Simulation summary

1. bare WC(0001), ending in W, ordered monolayer of the carboxylic acid C7H6O2 (R-COOH → RCOO* + ½ H2, R = phenyl): rev-vdW-DF2 (remark: not checked against measurements; a small difference, which magnifies errors; at one density or more, a carboxylate has bent over, and binds through its carbon too; at one density or more, a ring has leant over, and binds through its carbons) reaction energy ΔE_r per molecule inserted into the monolayer (from 3.42 to 3.90 molecules/nm², negative if downhill) -7.6 eV, reaction energy ΔE_r per molecule inserted into the monolayer (from 3.90 to 4.55 molecules/nm², negative if downhill) 0.1 eV
2. Cl:Si0.5Ge0.5(100)-(2×1) with both atoms of every dimer singly Cl-terminated, N atom (in N2, which has no bond to the surface; bonded to N; one of 2 alike) of reacted N2O (split into N2 (with no bond to the surface) and O (on Si)), 0.82 nm⁻² coverage: r²SCAN ΔSCF on r²SCAN+rVV10 geometries (remark: not checked against measurements; one random arrangement of the alloy; other products may be lower) N 1s core-level shift in the initial-state approximation (referenced to N bonded to N in gas-phase N2O) 0.24 eV
3. heavily nitrogen-doped ZnTe (F-43m, 1.1×10²¹ dopant atoms/cm³ on 6.25% of the tellurium sites), regular array of uncharged dopant atoms, r2SCAN+rVV10-optimized cell of the undoped host, spin-orbit effects omitted: LAK on r²SCAN geometries (remark: not checked against measurements) undoped-host L-valley offset E_L − E_c 0.256 eV
4. Cu(111) (clean surface), C atom (in a molecule with no bond to the surface; bonded to H and 2 C; one of 6 alike) of intact adsorbed benzene, 1.14 nm⁻² coverage: r²SCAN ΔSCF on r²SCAN+rVV10 geometries (remark: not checked against measurements) initial-state part of the C 1s shift (relative to C bonded to H and 2 C in gaseous C6H6, after adding the adsorbate-free surface's work function) 1.62 eV
5. HfO2 (Pca21), Mg on Hf's site next to Si on Hf's site, charge -3, spin 1/2, about C1 symmetry, nucleus: O with 1 Si at 1.68 Å and 2 Hf at 2.17 to 2.21 Å, 1.68 Å from the atom with the most spin: PBEsol on HSE06 geometries (remark: the electron may be partly the host's own; the sign means little, as η is near 1) e²qQ/h for ¹⁷O 2.85 MHz
6. transition state of the gas-phase protolysis TaH3Cp2 + CH3OH → TaH3(CH3O)Cp + CpH, reaction path with spin multiplicity 1: ωB97X-D3(BJ) distance between the H and C atoms of the bond being made 1.33 Å, BO_Mayer(H–C) of the forming bond 0.55
7. tetragonal titanium tantalum nitride TiTaN2 (I41/amd), diffusion of interstitial Pd, atomically ordered alloy: DFT-r2SCAN Q_Bader(Pd), lowest-energy state -0.06 e, local magnetic moment on Pd in the most stable configuration 0 μB, relaxation volume in the lowest-energy state 25.0 Å³, nearest palladium-nitrogen separation in the lowest-energy state 1.98 Å, nearest palladium-titanium separation in the lowest-energy state 2.22 Å
8. a-Si3N4 slab carrying 4.3 F and 4.3 NH per nm² of surface, etch step (*N)3SiF + FNO(g) → (*N)2SiF2 + *N(NO) (FNO breaking the Si-N back bond), Si site, starting coordination 1 F (1.58 Å) + 3 N (1.73, 1.77, 1.80 Å), rupture of the 1.77 Å bond, lateral cell area 1.16 nm²: r²SCAN+rVV10 (remark: one patch of a glass that a learned potential made; one site of one small amorphous model; the surface is metastable, as it has a lower form) zero-point vibrational energy (ZPVE) correction to the pre-reaction adsorption energy 0.03 eV
9. single-electron reduction of the dication [TiCl(OH)(H2O)4]²⁺ to the monocation [TiCl(OH)(H2O)4]⁺ in aqueous solution: r²SCAN-D4/SMD//B3LYP-D4 with 12 explicit outer waters (remark: the method's mean absolute error on like measurements is 0.30 V) standard reduction potential E° versus the standard hydrogen electrode -0.36 V
10. Al diffusion along the coincidence interface of Cu(001) with TiN(001), surface cell ratio 13:9, misorientation 33.7°, ε1 = 1.5% and ε2 = 1.5% in TiN: RPBE (remark: the same calculation in r2SCAN missed its lab check; an idealized interface) migration energy of the Al–vacancy pair on Cu sites along [110] 0.77 eV, migration energy of the Al–vacancy pair on Cu sites along [-110] 0.77 eV, diffusion barrier of the Al interstitial or interstitialcy along [110] 0.94 eV, diffusion barrier of the Al interstitial or interstitialcy along [-110] 0.94 eV
11. the aqueous cleavage of the W-O bond of WO2(OH)-OWO2OH (a cluster model of WO3) by water, 1 further explicit water, in pure water, hydrolysis: ωB97M-V/C-PCM//B3LYP-D4 (remark: this method missed its lab check; the metal has fewer neighbors than in many solids, so may react far more easily than its film; the metal may hold too few waters; ωB97M-V's barriers on metals are below measured ones; forms with a further bridge, which can be much lower, were left out) Gibbs free energy of activation ΔG‡ at 25 °C for the greatest climb from the reactants or any previously reached minimum 42.9 kJ/mol, log10 of the Eyring rate constant per bond (s⁻¹) in pure water at 25 °C 5.3
12. the reaction Al(CH3)2(Cp)* → Al(CH3)2* + (Cp)* on Al/Cu-terminated θ-CuAl2(101): rev-vdW-DF2 (remark: this method puts whole depositions too far uphill) energy of reaction with all species adsorbed separately -0.06 eV
13. clean TiN(100) surface, one impact of a neutral 15 eV Ar atom, incident along the normal, aimed at a point 0.1 Å from the highest Ti atom, on a line that passes 0.10 Å from Ti 0.2 Å below the top and 0.10 Å from N 2.2 Å below the top, slab at 0 K: r²SCAN molecular dynamics (remark: not checked against measurements; one trajectory, not a mean) final kinetic energy of the scattered Ar atom 2.61 eV, energy ratio E_1/E_0 of the scattered Ar projectile 17.4 %, off-normal exit angle of the reflected Ar projectile 4 °, total scattering angle of reflected Ar with respect to the incident beam direction 176 °
14. the reaction HCHO* → CH2* + O* on Ir(111) precovered with 1.9 hfac per nm², 1.61 nm² cell, hfac: hexafluoroacetylacetonate: rev-vdW-DF2 breaking C-O bond distance at the TS 2.25 Å, absolute value of the transition-state imaginary frequency, frozen slab 309 1/cm, Bader charge on the adsorbate in the transition state (net) -0.62 e, E_ZPE(TS) − E_ZPE(IS) -0.10 eV
15. α-cristobalite SiO2(101) with 4.9 single silanols per nm², reaction O-WCl5* + H2O → O-WCl4(OH)* + HCl (co-reactant's ligand exchange; following O-H* + WCl6 → O-WCl5* + HCl; the grafted W is bonded to one O of the surface), 1.63 nm² cell: transition-state theory on HSE06-D3(BJ)//r²SCAN+rVV10 with a ωB97M-V cluster correction (remark: r2SCAN+rVV10 missed its lab check on barriers) log10 surface reaction rate constant (s⁻¹, from the adsorbed state, 300 °C) 1.2, log10 surface reaction rate constant (s⁻¹, from the adsorbed state, 400 °C) 2.8
16. Pt(111) (clean surface), N atom (in C6H18HfN3; bonded to 2 C and Hf; one of 2 alike) of the adsorbed product of the step Hf(NMe2)4 → Hf(NMe2)3* + NMe2*, 0.94 nm⁻² coverage: r²SCAN on r²SCAN+rVV10 geometries (remark: the program warned about the relaxation's electronic state; the product may have lower forms) net Bader charge of the nitrogen atom in the ground state -1.28 e, N Bader charge (core-hole state, incl. hole charge) -1.19 e, increase in the adsorbate's Bader electron population with the core hole (an overestimate of the charge transfer) 0.60, range of initial-state N 1s core-level shifts among like atoms (max − min) 0.08 eV
17. OH-functionalized Si(100)-(2×1) with one OH/H pair on each dimer, identically oriented throughout the row, reaction O-H* + O-SiH(NMe2)2* → (O)2SiH(NMe2)* + HNMe2 (later ligand exchange; following O-H* + SiH(NMe2)3 → O-SiH(NMe2)2* + HNMe2; the grafted Si is bonded to one O of the surface), simulation cell of area 1.18 nm²: HSE06-D3(BJ)//r²SCAN+rVV10 with a ωB97M-V cluster correction (remark: not checked against measurements; may be largely strain) reaction energy to the separated products 0.32 eV, surface reaction energy before desorption of the gaseous product -0.03 eV, desorption energy of the gas-phase product 0.35 eV
18. α-calcium difluoride, F_{i}-V_{Ca} associate, lowest-energy configuration for each charge state: DFT-HSE06 (remark: the supercell may bias an open shell's anisotropy; not checked against measurements) CTL (0/-1) referenced to the valence band edge, cell volume changed hydrostatically by -1.5% 1.446 eV, CTL (0/-1) referenced to the valence band edge, cell volume changed hydrostatically by +1.5% 1.396 eV, charge transition level ε(0/-1) relative to the VBM at -2% biaxial strain in the (001) plane, most favorable defect orientation 1.466 eV, charge transition level ε(0/-1) relative to the VBM at +2% biaxial strain in the (001) plane, most favorable defect orientation 1.349 eV, thermodynamic transition level (0/-1) relative to the valence band maximum, uniaxial stress along [110] giving -1% strain, energetically preferred orientation 1.430 eV, thermodynamic transition level (0/-1) relative to the valence band maximum, uniaxial stress along [110] giving +1% strain, energetically preferred orientation 1.412 eV
19. clean β-Ga2O3(010) surface, surface Ga atom (bonded to 5 O, and to O of the adsorbate; 1.6 Å below the adsorbate-free surface's top heavy atom) beside intact adsorbed HCOOH, 0.73 nm⁻² coverage: PBEsol ΔSCF on r²SCAN+rVV10 geometries (remark: its lab check passed, but had no case like this; the surface is metastable, as it has a lower form; at best metastable, as a reacted form is lower; a bond of the surface opens) Ga 2p3/2 binding energy shift relative to the substrate peak 0.06 eV
20. wurtzite-phase Al0.86Sc0.14N (0001) layer between two grounded Ti (0001) contacts, t = 8 cation layers, cation-ordered alloy (minority species in zigzag chains), Ti (hcp) strained to lattice-match the film, monodomain state: r²SCAN+rVV10 (remark: not checked against measurements; an interface reacted) fraction of the bulk out-of-plane polarization retained at the center of the film 103 %
21. nitrogen-doped polar orthorhombic Hf0.5Zr0.5O2 (space group Pca2_1), N on 3.12% of anion sites, compensating V_O on 1.56% of O sites, 0% biaxial strain relative to the polar phase's (111) plane, lowest-energy orientation for this phase, one Hf16Zr16O61N2 SQS cell: r²SCAN+rVV10 effective coordination number of N 3.8, mean bond distance of N to its bonded neighbours 2.131 Å
22. reaction MoCp(CO)2* → Mo(CO)2* + (Cp)* on Mo(110) precovered with 11.4 O per nm², A = 1.75 nm²: r²SCAN+rVV10//rev-vdW-DF2 (remark: the same calculation in rev-vdW-DF2 missed its lab check on clean surfaces' barriers; the layer rearranges into a higher form than its reference, and a lower one may exist; the layer has a lower arrangement that the search missed; the barrier may be far too high, as the path may not begin at the reactant's lowest pose; the surface itself rearranges; the saddle is mainly another motion than the bond's breaking) E_a of the reverse step, with the products adsorbed apart as the reference 1.61 eV
23. WCl5 on an otherwise clean Pd(111) surface, molecular adsorption, coverage 0.95 nm⁻²: rev-vdW-DF2 shortest W(adsorbate)-Pd(surface) bond length 2.63 Å
24. amorphous InGaZnO4 with 6.9 OH/nm², band of the antisymmetric C-H stretch of CH3 bonded to N (the lower in wavenumber of 2 such; 2 modes per cell) at the reacting site before the step O-H* + O-SiMe2(NMe2)* → (O)2SiMe2* + HNMe2 (earlier: SiMe2(NMe2)2 binds at O-H and loses NMe2 as HNMe2), simulation cell of 1.2 nm²: rev-vdW-DF2 (remark: not checked against measurements; one small patch, and a learned potential made the glass) integrated IR absorption intensity per cell, polarised along the surface normal 14 km/mol